DFT results

## Ba2RuO3 (Immm)
r²SCAN results
energy of a vacancy of O in a face: 4.40 eV

## HfTiNbC3 (Imm2)
r²SCAN results
density: 8.70 g/cm³
energy above competing phases: 25 meV/atom
cohesive energy: 7.62 eV/atom
states at Fermi level: 0.28 per eV per atom

## ErCu4P2 (P4_2/mnm)
r²SCAN results
formation energy: -0.6 eV per atom

## NaNbO2F2(100) slab (P2_1/c)
band alignment (HSE06, as a correction to r2SCAN+rVV10) results
limiting barrier from InP by HSE06: 0.96 eV
barrier for holes from InP by HSE06 at the most stable face: 2.67 eV
barrier for electrons from InP by HSE06 at the most stable face: 0.96 eV

## BaPtGa(110) slab (P2_13)
r²SCAN results
work function: 2.2 eV

## HgSnAs2 (I-42d), neutral tin monovacancy (V_Sn), Sn-rich
r2SCAN+rVV10 results
formation energy: 1.6 eV

## Sr2CaRh (Cmcm)
r²SCAN results
elongation of the equilibrium shape: 1.42
flatness of the equilibrium shape: 1.2
share of the equilibrium shape on its main form of face: 28.3 %
mean surface energy of the equilibrium shape: 0.44 J/m²
formation energy of a 5 nm particle: -0.078 eV per atom
sphericity of the equilibrium shape: 0.92

## Sc3Te (Cmcm)
r2SCAN+rVV10 results
density: 4.64 g/cm³
energy above competing phases: 17 meV/atom
cohesive energy: 4.48 eV/atom
states at Fermi level: 0.73 per eV per atom

## NaSrSnNbO6(110) slab (F-43m)
r2SCAN+rVV10 results
semilocal electron affinity: 2.98 eV
semilocal ionisation energy: 6.94 eV

## LiMgPdGa (F-43m)
r²SCAN results
volume: 15 Å³ per atom

## Er5Sc2Pd2Te2 (Imm2)
r²SCAN results
bulk modulus: 71 GPa

## InSn2Br5 (I4/mcm)
DD-r2SCANH with spin-orbit coupling results
excess of the least direct gap over the band gap by DD-r2SCANH: 0.14 eV

## wurtzstannite Cu2ZnSiSe4
GGA-PBEsol results
bulk modulus: 73 GPa

## 1T-TiSeS
optB86b-vdW results
volume: 20 Å³ per atom

## RbGd2CuTe4 (Cmcm)
r2SCAN+rVV10 results
largest atomic moment: 7.01 μB
magnetisation: 0.00 T
lead of parallel spins over the best other order: -5 meV per magnetic atom

## ZnSb2 (P4_32_12)
HSE06 results
net magnetic moment: 0.0 μB per atom

## Y2Fe2Ni15 (R-3m)
r²SCAN results
net magnetic moment: 0.7 μB per atom

## HoBiSe3 (R3m)
HSE06 results
remark: 4f levels left out
computed band gap: 1.6 eV

## orthorhombic YF3, yttrium-site sodium (Na_Y)
the study of a defect (r2SCAN, along one configuration coordinate) results
width of the defect's emission band at half its height, at 300 K: 1.02 eV
defect's Huang-Rhys factor: 49.1

## Tl2LaCl5 (Pnma)
r2SCAN+U, at the ground state's structure results
estimated depth of Ce³⁺'s 5d level below the conduction band: 0.78 eV

## Tm2GeO5 (Pnma)
r²SCAN results
volume: 12 Å³ per atom

## PrNi2Ga3 (Cmcm)
r²SCAN results
volume: 16 Å³ per atom

## Ag2BeSiS4 (I-4)
G₀W₀@r2SCAN (with r2SCAN's spin-orbit coupling added) results
computed least direct gap by G0W0 with spin-orbit coupling: 3.70 eV
computed excess of the least direct gap over the band gap by G0W0 with spin-orbit coupling: 0.14 eV

## Gd3SbO7 (Cmcm)
r²SCAN results
remark: the magnetic order is undecided
largest atomic moment: 6.88 μB
magnetisation: 0.00 T
lead of parallel spins over the best other order: -3 meV per magnetic atom